Computed values

[r2SCAN+rVV10] C10H6N2O4S (P-1): distance to the next valence band = 0.38 eV
[r2SCAN+rVV10] C₉H₁₀N₄O₂S (P1̄): distance to the next valence band = 0.21 eV
[r2SCAN+rVV10] C₁₈H₁₂ClN₅ (P1̄): distance to the next valence band = 0.00 eV
[r²SCAN] BaSnAs₂O₈ (P3̄): distance to the next valence band = 0.00 eV
[r²SCAN] BeGeN₂ (I4̄2d): distance to the next valence band = 0.00 eV
[r2SCAN+rVV10] In₂Cu₂Te₃S (C2): distance to the next valence band = 0.01 eV
[r²SCAN] Ta₂SrO₆ (Pnma): distance to the next valence band = 0.00 eV
[r²SCAN] Rb3KMg2Sn2 (Pm): distance to the next valence band = 0.22 eV